formula, functional, result
"In-on-Si defect in atomic layer 4 (site 1, next to 4 Si atoms) of the Si/amorphous Ti0.50Si0.50 junction, sample 11", "r²SCAN (VASP, unrelaxed, k points: 4, spin orbit: False)", segregation energy from the bulk -0.76 eV; shift of the electron barrier 0.439 eV
"As for Si in plane 2 (site 1, with 4 Si as neighbours) at a contact of amorphous Ti0.50Si0.50 on Si, sample 1", "r²SCAN (VASP, relaxed, k points: 4)", segregation energy from the bulk -0.63 eV; shift of the electron barrier -0.102 eV; volume added by the dopant 3.52 Å³
"Ga for Ge in plane 5 (site 3, with 1 Ge and 3 Si as neighbours) at a contact of amorphous Ti0.50(Si,Ge)0.50 on Si0.5Ge0.5, sample 13", "r²SCAN (VASP, relaxed, k points: 4)", segregation energy from the bulk -0.09 eV; shift of the electron barrier 0.615 eV; volume added by the dopant -1.95 Å³
"S for Si in plane 2 (site 1, with 4 Si as neighbours) at a contact of amorphous Ti0.50Si0.50 on Si, sample 19", "r²SCAN (our DFT code, on VASP's structure)", segregation energy from the bulk -2.06 eV; shift of the electron barrier -0.294 eV
"substitutional boron impurity at the amorphous-Ti0.50Si0.50-on-Si contact (sample 10, atomic plane 1, Si site 1, first shell of 1 Ti and 4 Si)", HSE06+SOC, segregation energy from the bulk -0.86 eV; shift of the electron barrier 0.201 eV
"B for Ge in plane 5 (site 3, with 1 Ge and 3 Si as neighbours) at a contact of amorphous Ti0.50(Si,Ge)0.50 on Si0.5Ge0.5, sample 4", "r²SCAN (VASP, unrelaxed, k points: 2)", segregation energy from the bulk -0.19 eV; shift of the electron barrier 0.820 eV
"Si0.5Ge0.5 contacted by amorphous Ti0.50(Si,Ge)0.50 (sample 6) with Sb in place of Ge at site 3 of plane 4 (neighboring atoms: 1 Ge, 3 Si)", "HSE06 (VASP, unrelaxed)", segregation energy from the bulk -0.49 eV; shift of the electron barrier -0.780 eV
"Al for Si in plane 1 (site 5, with 2 Ti and 3 Si as neighbours) at a contact of amorphous Ti0.50Si0.50 on Si, wide sample 9", "HSE06 (VASP, unrelaxed)", segregation energy from the bulk -1.28 eV; shift of the electron barrier 0.099 eV